Computed values

Li2HCl(11-20) surface (space group R-3m, rhombohedral) (15.0 Å slab) was studied in DFT (r2SCAN), where its calculated band gap E_g equals 4.3 eV.
Hg incorporated on the Tl sublattice in KTlTe5 (space group Cm, monoclinic) (substituted fraction x = 1/4) was studied in DFT (r2SCAN), where its energy of substitution equals 1.2 eV.